{"formula": "Ru (ruthenium)", "sg": "P63/mmc, hexagonal", "case": "decohesion at a (0001) layer of interstitial oxygen atoms, 1 O per 4 primitive in-plane unit cells (planar density 3.95 × 10¹⁴ cm⁻²), electrically neutral cell, fracture plane between layers initially 2.13 Å apart", "xc": "DFT (r2SCAN)", "remark": "not checked against measurements", "change in relaxed cleavage energy per oxygen atom (energy of segregation from the crystal to the cleaved surface, negative means embrittlement) [eV]": -4.06, "relative shift of the relaxed separation work from the pure-crystal value [%]": -44.7, "energy per unit cross-sectional area to cleave into two relaxed surfaces [J/m^2]": 3.17}
{"formula": "gaseous La(OH)", "case": "name: hydroxolanthanum", "xc": "r2SCAN-D4//ωB97X-D3(BJ)", "triplet energy relative to the singlet (without ZPE) [eV]": 0.06}
{"formula": "gaseous Ba(iPr-fmd)2", "case": "iPr-fmd: N,N'-diisopropylformamidinato", "xc": "PBE0-D3(BJ)", "min. d(Ba-N) (central atom–ligand) [Å]": 2.590, "longest Ba–N distance from central atom to ligand [Å]": 2.674, "intrinsic atomic orbital partial charge on the central barium [e]": 1.81, "q_Bader(Ba), central atom [e]": 1.60}
{"formula": "pair of neutral Y and La atoms in vacuum", "case": "lowest state found, referenced to the free atoms", "xc": "scalar-relativistic PBE0", "remark": "not checked against measurements", "interatomic potential at 1.4 Å [eV]": 55.52, "interatomic potential at 1.5 Å [eV]": 37.02, "interatomic potential at 1.6 Å [eV]": 24.49, "interatomic potential at 1.8 Å [eV]": 10.02, "interatomic potential at 2 Å [eV]": 2.930, "interatomic potential at 2.2 Å [eV]": -0.237}
{"formula": "gas-phase reaction SiMe3(NC4H8) → SiMe2(NC4H8) + Me", "case": "NC4H8: pyrrolidino", "xc": "ωB97M(2)//PBE0-D3(BJ)", "enthalpy of bond dissociation at 298 K [kJ mol⁻¹]": 385.3}
{"formula": "amorphous InGaZnO4 with an OH coverage of 6.9 nm⁻²", "case": "etch step HBr(g) → Br (on 1 Ga) + H (on 1 O) (HBr splitting its H-Br bond, starting over Zn and O), surface area of 1.16 nm² per cell", "xc": "r2SCAN+rVV10", "remark": "not checked against measurements; one patch of a glass that a learned potential made; other bonds change too; the surface is metastable, as it has a lower form", "energy of the lowest-lying product found for the same dissociation relative to the separated reactants (connectivity may differ from that written) [eV]": -1.92}
{"formula": "bare (111) face of copper", "case": "RuO4 adsorbed on a full inhibitor layer of ethanol (bound by EtOH → C2H5O* + ½ H2; 4.7 per nm²), 1.48 nm² surface unit cell, gas-phase pressure of 10 Pa", "xc": "transition-state theory on rev-vdW-DF2//r2SCAN+rVV10", "remark": "not checked against measurements; the inhibitors move aside, over an unknown barrier; with estimated vibrations", "log10 θ_eq of the intact molecule at 250 °C, neglecting reactions": 0.0}
{"formula": "LaGa2", "sg": "P6/mmm", "case": "r2SCAN structure", "xc": "r2SCAN + spin-orbit coupling", "remark": "the lattice has imaginary phonons at 295 K in one or more functionals", "ballistic conductance per unit area across the (0001) plane [×10¹⁵ S/m²]": 0.325, "ballistic conductance per unit area across the (10-10) plane [×10¹⁵ S/m²]": 0.426, "ballistic conductance per unit area across the (11-20) plane [×10¹⁵ S/m²]": 0.425, "ballistic conductance per unit area across the (10-11) plane [×10¹⁵ S/m²]": 0.401}